Calculated properties

DFT-HSE06 gives In2Mg6La in P4/mmm a density of states N(E) averaged over approximately EF ± 0.2 eV of 0.319 states/eV per atom.